r2SCAN+U predicts that the (101) face of La2CuAlO6 in P21/c, #14 has a surface energy γ of 1.20 J/m^2.
r2SCAN+U predicts that the (111) face of MgV3Si2O8 in Cmcm, #63 has a surface energy γ of 1.85 J/m^2.
DFT-r2SCAN gives the (105) face of Sc3GeSe2 in Immm, #71 a surface energy γ of 0.74 J/m^2.
DFT-PBEsol gives the (11-20) surface of NbWFe4 in P63mc a surface energy γ of 3.32 J/m^2.